DFT results

Mn1 O6 Sn1 Sr2 (I4/m, #87), (001) biaxial strain, ε = +1.2% / AK13 / net spin moment: 0.30 μ_B/atom
Cd1 Mg1 S1 Se1 (R3m, #160), (0001) biaxial strain, ε = -0.75% / DFT-LDA / strain energy: 0.856 meV atom⁻¹ / average in-plane stress (σxx + σyy)/2 (tensile > 0): -0.728 GPa
TaTe2 (P63/mmc), on the lattice of VTe2 / HSE / electronic DOS in a window of about ±0.2 eV centered on the Fermi energy: 0.658 states/eV per atom
ordered Sn0.5Si0.5As (I-42d, #122) / GGA-PBEsol / lowest Γ-point phonon frequency excluding acoustic modes (imaginary reported as negative): 31.93 cm-1
Bi1 Ge2 Sb1 Se5 (Cm, #8) / WC / calculated band gap: 0.15 eV
Br2 Li1 O4 Sb3 (Amm2, #38) / GGA-PBEsol / average electron effective mass: 0.55 m0
F6 Ga1 V1 (R-3, #148), (0001) biaxial strain, ε = +0.75% / DFT-LDA (remark: doubtful: it relaxed to a cell whose proportions differ from the given one's by over 8%) / V/N: 10.8 Å³ per atom
infinite-layer SrCuO2 (P4/mmm) / BLYP / formation energy: -1.93 eV/atom